Computed values

Within r2SCAN, Ta3Pd7Au2 (I4/mmm) is found to have a net magnetic moment of 0.00 μB per atom. Within r2SCAN, Ti₄MnBi₂ (I4/mcm) is found to have a density of 7.87 g/cm³, an energy above competing phases of -75 meV/atom, a cohesive energy of 4.09 eV/atom and a states at Fermi level of 0.38 per eV per atom. Within r2SCAN, Li₃Pd₂H₄ (C2/m) is found to have a net magnetic moment of 0.00 μB per atom. Ta₂MnFe₃ (P6₃/mmc) was studied in PBEsol+DMFT at 600 K with a fixed double counting, where its magnetic ions' share of the states at the poorer edge of the gap by DMFT, taken as 0 if there is no gap or a wide band sets it equals 0.00 %.